DFT (r2SCAN) predicts that Ca2Pt3O8 (space group R-3m) (temperature: 300) has a κL along the highest-κ direction at room temperature (r2SCAN, BTE) of 32.41 W/(m·K), a κL (avg., isotopically pure, 300 K, r2SCAN-BTE) of 27.25 W/(m·K), a 4ph scattering rate Γ_4ph normalised by the total rate for heat-carrying modes at room temperature (BTE with r2SCAN force constants) of 2.9 %, a phonon mean free path at 50% cumulative lattice thermal conductivity at room temperature (BTE, r2SCAN) of 116.4 nm, a phononic thermal conductivity κph parallel to the crystallographic a axis at room temperature from the BTE at the r2SCAN level of 32.41 W/(m·K) and a BTE-calculated b-direction phonon thermal conductivity κph at room temperature in r2SCAN of 32.41 W/(m·K).

DFT (r2SCAN) predicts that BaZrTeO6 (space group P312) (temperature: 300) has a κL along the highest-κ direction at room temperature (r2SCAN, BTE) of 4.79 W/(m·K), a κL (avg., isotopically pure, 300 K, r2SCAN-BTE) of 4.16 W/(m·K), a 4ph scattering rate Γ_4ph normalised by the total rate for heat-carrying modes at room temperature (BTE with r2SCAN force constants) of 7.4 %, a phonon mean free path at 50% cumulative lattice thermal conductivity at room temperature (BTE, r2SCAN) of 19.1 nm, a phononic thermal conductivity κph parallel to the crystallographic a axis at room temperature from the BTE at the r2SCAN level of 4.79 W/(m·K) and a BTE-calculated b-direction phonon thermal conductivity κph at room temperature in r2SCAN of 4.79 W/(m·K).

r2SCAN+rVV10 predicts that cadmium tellurite (space group Pbca) (temperature: 300) has a κL along the highest-κ direction at room temperature (r2SCAN, BTE) of 1.39 W/(m·K), a κL (avg., isotopically pure, 300 K, r2SCAN-BTE) of 1.16 W/(m·K), a 4ph scattering rate Γ_4ph normalised by the total rate for heat-carrying modes at room temperature (BTE with r2SCAN force constants) of 19.3 %, a phonon mean free path at 50% cumulative lattice thermal conductivity at room temperature (BTE, r2SCAN) of 9.1 nm, a phononic thermal conductivity κph parallel to the crystallographic a axis at room temperature from the BTE at the r2SCAN level of 0.71 W/(m·K) and a BTE-calculated b-direction phonon thermal conductivity κph at room temperature in r2SCAN of 1.33 W/(m·K).

r2SCAN+rVV10 predicts that Be9Sb2SiTe8 (space group Pmm2) has a κL along the highest-κ direction at room temperature (r2SCAN, BTE) of 43.71 W/(m·K) and an isotope effect P = κ_pure/κ_nat − 1 on the lattice thermal conductivity at room temperature in vdW-corrected r2SCAN of 35.9 %.

DFT (r2SCAN) gives La2Hf2O5S2 (space group I4/mmm) (temperature: 300) a κL along the highest-κ direction at room temperature (r2SCAN, BTE) of 11.91 W/(m·K), a κL (avg., isotopically pure, 300 K, r2SCAN-BTE) of 9.54 W/(m·K), a 4ph scattering rate Γ_4ph normalised by the total rate for heat-carrying modes at room temperature (BTE with r2SCAN force constants) of 5.0 %, a phonon mean free path at 50% cumulative lattice thermal conductivity at room temperature (BTE, r2SCAN) of 65.7 nm, a phononic thermal conductivity κph parallel to the crystallographic a axis at room temperature from the BTE at the r2SCAN level of 11.91 W/(m·K) and a BTE-calculated b-direction phonon thermal conductivity κph at room temperature in r2SCAN of 11.91 W/(m·K).

DFT (r2SCAN) gives SrCoN (space group P4/mmm) (temperature: 300) (remark: without scattering by electrons or spins) a κL along the highest-κ direction at room temperature (r2SCAN, BTE) of 90.93 W/(m·K), a κL (avg., isotopically pure, 300 K, r2SCAN-BTE) of 42.09 W/(m·K), a phononic thermal conductivity κph parallel to the crystallographic a axis at room temperature from the BTE at the r2SCAN level of 16.69 W/(m·K), a BTE-calculated b-direction phonon thermal conductivity κph at room temperature in r2SCAN of 16.69 W/(m·K) and a κL,c(300 K) from DFT (r2SCAN) + phonon BTE of 90.93 W/(m·K).

DFT (r2SCAN) predicts that BiTa3S6 (space group P6_3/mcm) (temperature: 300) has a κL along the highest-κ direction at room temperature (r2SCAN, BTE) of 12.07 W/(m·K), a κL (avg., isotopically pure, 300 K, r2SCAN-BTE) of 9.13 W/(m·K), a 4ph scattering rate Γ_4ph normalised by the total rate for heat-carrying modes at room temperature (BTE with r2SCAN force constants) of 9.4 %, a phonon mean free path at 50% cumulative lattice thermal conductivity at room temperature (BTE, r2SCAN) of 61.1 nm, a phononic thermal conductivity κph parallel to the crystallographic a axis at room temperature from the BTE at the r2SCAN level of 12.07 W/(m·K) and a BTE-calculated b-direction phonon thermal conductivity κph at room temperature in r2SCAN of 12.07 W/(m·K).

DFT (r2SCAN) predicts that ZnGaPS (space group R3m) has a κL along the highest-κ direction at room temperature (r2SCAN, BTE) of 33.05 W/(m·K).

r2SCAN+rVV10 predicts that SnGe3Te4 (space group R3m) has a κL along the highest-κ direction at room temperature (r2SCAN, BTE) of 2.51 W/(m·K).

r2SCAN+rVV10 predicts that hafnium trisulphide (space group P2_1/m) has a κL along the highest-κ direction at room temperature (r2SCAN, BTE) of 24.33 W/(m·K).

r2SCAN+rVV10 predicts that AgCd2InS4 (space group Cm) has a κL along the highest-κ direction at room temperature (r2SCAN, BTE) of 1.56 W/(m·K).

DFT (r2SCAN) gives CuInSeS (space group Pmm2) (temperature: 300) a κL along the highest-κ direction at room temperature (r2SCAN, BTE) of 9.31 W/(m·K), a κL (avg., isotopically pure, 300 K, r2SCAN-BTE) of 8.21 W/(m·K), a Γ_4ph/Γ_total of heat-carrying phonons (r2SCAN, 300 K) of 23 %, a phonon mean free path at 50% cumulative lattice thermal conductivity at room temperature (BTE, r2SCAN) of 253.9 nm, a phononic thermal conductivity κph parallel to the crystallographic a axis at room temperature from the BTE at the r2SCAN level of 9.31 W/(m·K) and a BTE-calculated b-direction phonon thermal conductivity κph at room temperature in r2SCAN of 8.40 W/(m·K).

r2SCAN+rVV10 gives LaIr4Sn2GeSb9 (space group P1) (temperature: 300) a κL along the highest-κ direction at room temperature (r2SCAN, BTE) of 3.16 W/(m·K), a κL (avg., isotopically pure, 300 K, r2SCAN-BTE) of 3.02 W/(m·K), a 4ph scattering rate Γ_4ph normalised by the total rate for heat-carrying modes at room temperature (BTE with r2SCAN force constants) of 13.3 %, a phonon mean free path at 50% cumulative lattice thermal conductivity at room temperature (BTE, r2SCAN) of 62.5 nm, a phononic thermal conductivity κph parallel to the crystallographic a axis at room temperature from the BTE at the r2SCAN level of 2.86 W/(m·K) and a BTE-calculated b-direction phonon thermal conductivity κph at room temperature in r2SCAN of 2.97 W/(m·K).

DFT (r2SCAN) predicts that LaYO2(O2) (space group Cm) has a κL along the highest-κ direction at room temperature (r2SCAN, BTE) of 9.36 W/(m·K).

DFT (r2SCAN) predicts that beta-Ge3N4 (space group P63/m) (temperature: 300) has a κL along the highest-κ direction at room temperature (r2SCAN, BTE) of 103.30 W/(m·K), a κL (avg., isotopically pure, 300 K, r2SCAN-BTE) of 68.47 W/(m·K), a 4ph scattering rate Γ_4ph normalised by the total rate for heat-carrying modes at room temperature (BTE with r2SCAN force constants) of 5.9 %, a phonon mean free path at 50% cumulative lattice thermal conductivity at room temperature (BTE, r2SCAN) of 85.6 nm, a phononic thermal conductivity κph parallel to the crystallographic a axis at room temperature from the BTE at the r2SCAN level of 37.03 W/(m·K) and a BTE-calculated b-direction phonon thermal conductivity κph at room temperature in r2SCAN of 37.03 W/(m·K).

DFT (r2SCAN) gives Ba2GeP4 (space group I-42d) (temperature: 300) a κL along the highest-κ direction at room temperature (r2SCAN, BTE) of 1.92 W/(m·K), a κL (avg., isotopically pure, 300 K, r2SCAN-BTE) of 1.77 W/(m·K), a 4ph scattering rate Γ_4ph normalised by the total rate for heat-carrying modes at room temperature (BTE with r2SCAN force constants) of 6.3 %, a phonon mean free path at 50% cumulative lattice thermal conductivity at room temperature (BTE, r2SCAN) of 24.4 nm, a phononic thermal conductivity κph parallel to the crystallographic a axis at room temperature from the BTE at the r2SCAN level of 1.92 W/(m·K) and a BTE-calculated b-direction phonon thermal conductivity κph at room temperature in r2SCAN of 1.92 W/(m·K).

r2SCAN+rVV10 gives Ba2CeS4 (space group Pbam) a κL along the highest-κ direction at room temperature (r2SCAN, BTE) of 5.12 W/(m·K).

DFT (r2SCAN) predicts that barium aluminum niobate (space group Fm-3m) (temperature: 300, grain: 20) has a κL along the highest-κ direction at room temperature (r2SCAN, BTE) of 8.66 W/(m·K), a κL (avg., isotopically pure, 300 K, r2SCAN-BTE) of 8.69 W/(m·K), a 4ph scattering rate Γ_4ph normalised by the total rate for heat-carrying modes at room temperature (BTE with r2SCAN force constants) of 4.3 %, a phonon mean free path at 50% cumulative lattice thermal conductivity at room temperature (BTE, r2SCAN) of 42.2 nm, a phononic thermal conductivity κph parallel to the crystallographic a axis at room temperature from the BTE at the r2SCAN level of 8.66 W/(m·K) and a BTE-calculated b-direction phonon thermal conductivity κph at room temperature in r2SCAN of 8.66 W/(m·K).

DFT (r2SCAN) gives La3Au3Bi2Sb2 (space group I2_13) (temperature: 300) a κL along the highest-κ direction at room temperature (r2SCAN, BTE) of 1.42 W/(m·K), a κL (avg., isotopically pure, 300 K, r2SCAN-BTE) of 1.43 W/(m·K), a 4ph scattering rate Γ_4ph normalised by the total rate for heat-carrying modes at room temperature (BTE with r2SCAN force constants) of 4.6 %, a phonon mean free path at 50% cumulative lattice thermal conductivity at room temperature (BTE, r2SCAN) of 51.7 nm, a phononic thermal conductivity κph parallel to the crystallographic a axis at room temperature from the BTE at the r2SCAN level of 1.42 W/(m·K) and a BTE-calculated b-direction phonon thermal conductivity κph at room temperature in r2SCAN of 1.42 W/(m·K).

DFT (r2SCAN) gives YTa3S6 (space group P6_322) (temperature: 300) a κL along the highest-κ direction at room temperature (r2SCAN, BTE) of 19.24 W/(m·K), a κL (avg., isotopically pure, 300 K, r2SCAN-BTE) of 15.10 W/(m·K), a 4ph scattering rate Γ_4ph normalised by the total rate for heat-carrying modes at room temperature (BTE with r2SCAN force constants) of 3.9 %, a phonon mean free path at 50% cumulative lattice thermal conductivity at room temperature (BTE, r2SCAN) of 110.7 nm, a phononic thermal conductivity κph parallel to the crystallographic a axis at room temperature from the BTE at the r2SCAN level of 19.24 W/(m·K) and a BTE-calculated b-direction phonon thermal conductivity κph at room temperature in r2SCAN of 19.24 W/(m·K).

DFT (r2SCAN) predicts that Cd4Se3S (space group P6_3mc) has a κL along the highest-κ direction at room temperature (r2SCAN, BTE) of 7.41 W/(m·K).

DFT (r2SCAN) gives Mg3ZnO4 (space group Pm-3m) (temperature: 300) a κL along the highest-κ direction at room temperature (r2SCAN, BTE) of 22.72 W/(m·K), a κL (avg., isotopically pure, 300 K, r2SCAN-BTE) of 23.59 W/(m·K), a 4ph scattering rate Γ_4ph normalised by the total rate for heat-carrying modes at room temperature (BTE with r2SCAN force constants) of 10.0 %, a phonon mean free path at 50% cumulative lattice thermal conductivity at room temperature (BTE, r2SCAN) of 139.9 nm, a phononic thermal conductivity κph parallel to the crystallographic a axis at room temperature from the BTE at the r2SCAN level of 22.72 W/(m·K) and a BTE-calculated b-direction phonon thermal conductivity κph at room temperature in r2SCAN of 22.72 W/(m·K).

r2SCAN+rVV10 predicts that YGeSbTe4 (space group P21/m) has a κL along the highest-κ direction at room temperature (r2SCAN, BTE) of 3.01 W/(m·K).

r2SCAN+rVV10 predicts that LiBSe2 (space group I-42d) (temperature: 300, grain: 20) has a κL along the highest-κ direction at room temperature (r2SCAN, BTE) of 11.32 W/(m·K), a κL (avg., isotopically pure, 300 K, r2SCAN-BTE) of 11.00 W/(m·K), a 4ph scattering rate Γ_4ph normalised by the total rate for heat-carrying modes at room temperature (BTE with r2SCAN force constants) of 7.0 %, a phonon mean free path at 50% cumulative lattice thermal conductivity at room temperature (BTE, r2SCAN) of 68.7 nm, a phononic thermal conductivity κph parallel to the crystallographic a axis at room temperature from the BTE at the r2SCAN level of 10.09 W/(m·K) and a BTE-calculated b-direction phonon thermal conductivity κph at room temperature in r2SCAN of 10.09 W/(m·K).

DFT (r2SCAN) predicts that Na2Ga3N3H2 (space group R3m) (temperature: 300) has a κL along the highest-κ direction at room temperature (r2SCAN, BTE) of 30.62 W/(m·K), a κL (avg., isotopically pure, 300 K, r2SCAN-BTE) of 22.81 W/(m·K), a 4ph scattering rate Γ_4ph normalised by the total rate for heat-carrying modes at room temperature (BTE with r2SCAN force constants) of 10.9 %, a phonon mean free path at 50% cumulative lattice thermal conductivity at room temperature (BTE, r2SCAN) of 36.9 nm, a phononic thermal conductivity κph parallel to the crystallographic a axis at room temperature from the BTE at the r2SCAN level of 30.62 W/(m·K) and a BTE-calculated b-direction phonon thermal conductivity κph at room temperature in r2SCAN of 30.62 W/(m·K).

DFT (r2SCAN) predicts that Cs2SmReN4 (space group Pmn2_1) (temperature: 300) has a κL along the highest-κ direction at room temperature (r2SCAN, BTE) of 0.80 W/(m·K), a κL (avg., isotopically pure, 300 K, r2SCAN-BTE) of 0.73 W/(m·K), a 4ph scattering rate Γ_4ph normalised by the total rate for heat-carrying modes at room temperature (BTE with r2SCAN force constants) of 25.5 %, a phonon mean free path at 50% cumulative lattice thermal conductivity at room temperature (BTE, r2SCAN) of 7.3 nm, a phononic thermal conductivity κph parallel to the crystallographic a axis at room temperature from the BTE at the r2SCAN level of 0.80 W/(m·K) and a BTE-calculated b-direction phonon thermal conductivity κph at room temperature in r2SCAN of 0.67 W/(m·K).

DFT (r2SCAN) predicts that CsScHf7O16 (space group P1) (temperature: 300) has a κL along the highest-κ direction at room temperature (r2SCAN, BTE) of 9.53 W/(m·K), a κL (avg., isotopically pure, 300 K, r2SCAN-BTE) of 5.51 W/(m·K), a 4ph scattering rate Γ_4ph normalised by the total rate for heat-carrying modes at room temperature (BTE with r2SCAN force constants) of 5.7 %, a phonon mean free path at 50% cumulative lattice thermal conductivity at room temperature (BTE, r2SCAN) of 49.8 nm, a phononic thermal conductivity κph parallel to the crystallographic a axis at room temperature from the BTE at the r2SCAN level of 3.69 W/(m·K) and a BTE-calculated b-direction phonon thermal conductivity κph at room temperature in r2SCAN of 9.53 W/(m·K).

DFT (r2SCAN) predicts that LiBeAlO3 (space group R3m) (temperature: 300, grain: 20) has a κL along the highest-κ direction at room temperature (r2SCAN, BTE) of 38.95 W/(m·K), a κL (avg., isotopically pure, 300 K, r2SCAN-BTE) of 30.64 W/(m·K), a 4ph scattering rate Γ_4ph normalised by the total rate for heat-carrying modes at room temperature (BTE with r2SCAN force constants) of 14.5 %, a phonon mean free path at 50% cumulative lattice thermal conductivity at room temperature (BTE, r2SCAN) of 18.4 nm, a phononic thermal conductivity κph parallel to the crystallographic a axis at room temperature from the BTE at the r2SCAN level of 38.95 W/(m·K) and a BTE-calculated b-direction phonon thermal conductivity κph at room temperature in r2SCAN of 38.95 W/(m·K).

DFT (r2SCAN) gives LaOS (space group Cmce) a κL along the highest-κ direction at room temperature (r2SCAN, BTE) of 7.05 W/(m·K).

When AlP (zincblende, F-43m) is measured, the thermal conductivity is 90 W/(m K) (298 K). r2SCAN+rVV10 predicts that 2H-aluminium phosphide (temperature: 300, grain: 20) has a κL along the highest-κ direction at room temperature (r2SCAN, BTE) of 96.83 W/(m·K), a κL (avg., isotopically pure, 300 K, r2SCAN-BTE) of 94.54 W/(m·K), a 4ph scattering rate Γ_4ph normalised by the total rate for heat-carrying modes at room temperature (BTE with r2SCAN force constants) of 9.0 %, a phonon mean free path at 50% cumulative lattice thermal conductivity at room temperature (BTE, r2SCAN) of 223.0 nm, a phononic thermal conductivity κph parallel to the crystallographic a axis at room temperature from the BTE at the r2SCAN level of 96.83 W/(m·K) and a BTE-calculated b-direction phonon thermal conductivity κph at room temperature in r2SCAN of 96.83 W/(m·K).

DFT (r2SCAN) gives chalcopyrite zinc germanium dinitride (temperature: 300) a κL along the highest-κ direction at room temperature (r2SCAN, BTE) of 69.26 W/(m·K), a κL (avg., isotopically pure, 300 K, r2SCAN-BTE) of 70.05 W/(m·K), a 4ph scattering rate Γ_4ph normalised by the total rate for heat-carrying modes at room temperature (BTE with r2SCAN force constants) of 3.5 %, a phonon mean free path at 50% cumulative lattice thermal conductivity at room temperature (BTE, r2SCAN) of 320.7 nm, a phononic thermal conductivity κph parallel to the crystallographic a axis at room temperature from the BTE at the r2SCAN level of 61.56 W/(m·K) and a BTE-calculated b-direction phonon thermal conductivity κph at room temperature in r2SCAN of 61.56 W/(m·K).

DFT (r2SCAN) gives CuScTe2 (space group P3m1) (temperature: 300) a κL along the highest-κ direction at room temperature (r2SCAN, BTE) of 3.97 W/(m·K), a κL (avg., isotopically pure, 300 K, r2SCAN-BTE) of 3.70 W/(m·K), a 4ph scattering rate Γ_4ph normalised by the total rate for heat-carrying modes at room temperature (BTE with r2SCAN force constants) of 14.6 %, a phonon mean free path at 50% cumulative lattice thermal conductivity at room temperature (BTE, r2SCAN) of 49.3 nm, a phononic thermal conductivity κph parallel to the crystallographic a axis at room temperature from the BTE at the r2SCAN level of 3.97 W/(m·K) and a BTE-calculated b-direction phonon thermal conductivity κph at room temperature in r2SCAN of 3.97 W/(m·K).